DFT results

| Formula | Space group | Case | Functional | Result |
|---|---|---|---|---|
| (110) Ti₅MoZn₄ surface | #123 | 6.7-Å-thick slab | DFT (r2SCAN) | DOS near E_F (about ±0.2 eV) 1.020 states/eV per atom |
| Ta₃WS₇Se | #8 | neutral N in an interstitial position (Nᵢ), periodic cell with 36 atoms | DFT (r2SCAN) | DOS near E_F (about ±0.4 eV) 0.411 states/eV per atom |
| Co₂Ni | - | (001) film, ~10 Å slab cut parallel to the {100} planes of the cubic parent structure | HSEsol | electron work function 4.61 eV |
| RhCo₃ | #123 | - | MACE-MPA-0 (machine-learned potential) | shear modulus (VRH average) 104.7 GPa; VRH-averaged elastic modulus E 269.7 GPa; stiffness matrix element C11 366.9 GPa; stiffness matrix element C12 88.89 GPa; stiffness matrix element C13 178.5 GPa; stiffness matrix element C33 282.2 GPa |